Calculated properties

HSE06 predicts that a neutral Y vacancy (V_Y) in monoclinic La2YSc in No. 8 (36 atoms/cell) has an average DOS within approximately ±0.4 eV of the Fermi level of 1.113 states/eV per atom.

HSE06 gives rhombohedral NaYTl2Cl6 in No. 148 an E_form of -1.86 eV atom⁻¹.